DFT results

surface Al vacancy on Al-terminated Ru2Al3(001) (Os2Al3 structure), unreconstructed, termination with the lowest surface energy
functional: RPBE
remark: not checked against measurements; uses lower magnetic states in which it wasn't relaxed
effective formation energy (against the bulk, stoichiometric crystal at 300 °C): 1.54 eV

TiSi2 (titanium disilicide) in Fddd, silicon self-interstitial, axes labelled so that c > b > a
functional: r²SCAN
remark: not checked against measurements
effective formation energy (stoichiometric crystal at 300 °C): 2.34 eV

Si adatom on LuSi(001) (CrB-type, Lu/Si-terminated), unreconstructed
functional: RPBE
remark: not checked against measurements; this ideal face wouldn't be stable in equilibrium
effective formation energy (against the bulk, stoichiometric crystal at 300 °C): -0.13 eV

NbSi2 in P6222, Si vacancy
functional: r²SCAN
remark: this method missed its lab check on diffusion in compounds
effective formation energy (stoichiometric crystal at 300 °C): 2.41 eV

OsSi (osmium monosilicide) in Pm-3m, V_OsV_Si
functional: r²SCAN
remark: this method missed its lab check on diffusion in compounds; uses lower magnetic states in which it wasn't relaxed
effective formation energy (stoichiometric crystal at 300 °C): 2.01 eV

Al3Pt2 in P-3m1, V_PtV_Al
functional: r²SCAN
remark: this method missed its lab check on diffusion in compounds
effective formation energy (stoichiometric crystal at 300 °C): 2.83 eV

Pt2Si (diplatinum silicide) in I4/mmm, silicon self-interstitial
functional: RPBE
remark: not checked against measurements
effective formation energy (stoichiometric crystal at 300 °C): 2.77 eV

Ni vacancy on Ni/Si-terminated δ-Ni2Si(101), unreconstructed, termination with the lowest surface energy
functional: GGA-PBEsol
remark: not checked against measurements
effective formation energy (against the bulk, stoichiometric crystal at 300 °C): 0.38 eV

Si vacancy on Si-terminated W5Si3-type W5Si3(101), surface atoms repositioned to the most stable arrangement identified in the cell of the ideal termination
functional: RPBE
remark: not checked against measurements; a lower form of the defect may exist; uses lower magnetic states in which it wasn't relaxed
effective formation energy (against the bulk, stoichiometric crystal at 300 °C): 0.51 eV

vacant Ti site on the Si/Ti-terminated (001) facet of TiSi (structure type FeB), unreconstructed, termination with the lowest surface energy
functional: GGA-PBEsol
remark: not checked against measurements; this ideal face wouldn't be stable in equilibrium
effective formation energy (against the bulk, stoichiometric crystal at 300 °C): 0.86 eV

Cu adatom on Al-terminated D513 Cu2Al3(0001), surface atoms repositioned to the most stable arrangement identified in the cell of the ideal termination
functional: GGA-PBEsol
remark: not checked against measurements; this form of the face wouldn't be stable in equilibrium
effective formation energy (against the bulk, stoichiometric crystal at 300 °C): -0.05 eV

surface Ca vacancy on Ca-terminated CaSi(110) (CrB structure), unreconstructed, termination with the lowest surface energy
functional: RPBE
remark: not checked against measurements; uses lower magnetic states in which it wasn't relaxed; this ideal face wouldn't be stable in equilibrium
effective formation energy (against the bulk, stoichiometric crystal at 300 °C): 0.05 eV